DFT results

formula; case; theory; remark; q_Bader(attacked Ta) [e]; partial charge (Bader) on the leaving N [e]; Bader charge on the N atom of the molecule [e]; transferred-H Bader charge [e]
amorphous phase of Ta3N5; reaction Ta-N + NH3 → Ta-NH2 + H-N of one molecule with one Ta-N bond, at one 2.04 Å bond picked as typical, with the attacked Ta bonded to 6 N, and the leaving N to 4 Ta at angles of 99°, 112° and 127° to the bond, in the product; r2SCAN+rVV10; "a learned potential made the glass; other bonds change too; the attacked bond doesn't fully break"; 2.51; -1.59; -1.36; 0.44